* ZnS (space group P63mc), wurtzite structure, in tension along [10-10], other stresses relaxed: DFT-r2SCAN elastic strain energy per atom under a tensile strain of 15% 119.0 meV/atom, elastic strain energy per atom under a tensile strain of 15.4% 124.9 meV/atom, elastic strain energy per atom under a tensile strain of 15.8% 130.9 meV/atom, elastic strain energy per atom under a tensile strain of 17.5% 153.9 meV/atom, elastic strain energy per atom under a tensile strain of 20% 181.8 meV/atom